Calculated properties

## solid Si3O3Cl6 (SMILES Cl[Si]1(Cl)O[Si](Cl)(Cl)O[Si](Cl)(Cl)O1), crystalline molecular solid, P1̄ symmetry, primitive-cell Z = 2
r²SCAN-D4//rev-vdW-DF2 results
remark: the same calculation in rev-vdW-DF2 missed its lab check on differences between like compounds
electronic energy change on sublimation (no vibrational terms): 76.2 kJ/mol
ΔH_sub(298 K): 71.5 kJ/mol
ΔE_disp (D4 part of the static sublimation energy): 55.6 kJ/mol

## sublimation reaction 2 SnCl₂(s) → Sn₂Cl₄(g), chain structure, space group Pnma, 4 formula units per primitive cell
PBE0-D4//rev-vdW-DF2 results
remark: the same calculation in rev-vdW-DF2 missed its lab check on differences between like compounds
electronic energy change on sublimation (no vibrational terms): 166.1 kJ/mol
ΔH_sub(298 K): 161.7 kJ/mol

## solid Sn(C9H15N2Si)Cl3 (C9H15N2Si has SMILES Cc1cccc([N-][Si](C)(C)C)n1), crystalline molecular solid, P1̄ symmetry, primitive-cell Z = 4
PBE0-D4//rev-vdW-DF2 results
remark: the same calculation in rev-vdW-DF2 missed its lab check on differences between like compounds
electronic energy change on sublimation (no vibrational terms): 112.9 kJ/mol
heat of sublimation at 298 K (approximated as static energy − 2RT): 107.9 kJ/mol
ΔE_disp (D4 part of the static sublimation energy): 118.5 kJ/mol

## sublimation reaction 2 BiI₃(s) → Bi₂I₆(g), layered, space group R3̄, Z = 2 per primitive cell
r²SCAN-D4//rev-vdW-DF2 results
remark: the same calculation in rev-vdW-DF2 missed its lab check on differences between like compounds
electronic energy change on sublimation (no vibrational terms): 219.2 kJ/mol
ΔH_sub(298 K): 214.3 kJ/mol

## sublimation 1/2 Al2(C7H10NO)2(Me)4(s) → AlC9H16NO(g) (C7H10NO has SMILES [O-]N=C1CC2CCC1C2), crystalline molecular solid, C2/c symmetry, primitive-cell Z = 2
PBE0-D4//rev-vdW-DF2 results
remark: the same calculation in rev-vdW-DF2 missed its lab check on differences between like compounds
electronic energy change on sublimation (no vibrational terms): 172.3 kJ/mol
heat of sublimation at 298 K (approximated as static energy − 2RT): 167.4 kJ/mol

## the sublimation Al2(C3H7S)6(s) → Al2(C3H7S)6(g) (C3H7S has SMILES CC(C)[S-]), molecular crystal, space group P-1, 1 formula unit per primitive cell, an ordered model of a disordered crystal
rev-vdW-DF2 results
remark: this method missed its lab check on differences between like compounds; this functional's sublimation energies depend on the pseudopotentials
electronic energy change on sublimation (no vibrational terms): 168.2 kJ/mol
heat of sublimation at 298 K (approximated as static energy − 2RT): 163.3 kJ/mol
negative of the intermolecular contribution to the lattice energy (−U_inter): 179.6 kJ/mol
energy change on relaxing an isolated molecule from its crystal geometry: -11.4 kJ/mol

## solid Al(C5H6ClO2)3 (C5H6ClO2 has SMILES CC(=O)C(Cl)=C(C)[O-]), crystalline molecular solid, C2/c symmetry, primitive-cell Z = 2
r²SCAN+rVV10//rev-vdW-DF2 results
remark: the same calculation in rev-vdW-DF2 missed its lab check on differences between like compounds
electronic energy change on sublimation (no vibrational terms): 156.4 kJ/mol
heat of sublimation at 298 K (approximated as static energy − 2RT): 151.5 kJ/mol

## crystalline GeI₄, molecular crystal, space group Pa-3, 8 formula units per primitive cell, hypothetical packing copied from the Si analogue
r²SCAN-D4//rev-vdW-DF2 results
remark: the same calculation in rev-vdW-DF2 missed its lab check on differences between like compounds
electronic energy change on sublimation (no vibrational terms): 67.7 kJ/mol
ΔH_sub(298 K): 62.8 kJ/mol
ΔE_disp (D4 part of the static sublimation energy): 44.3 kJ/mol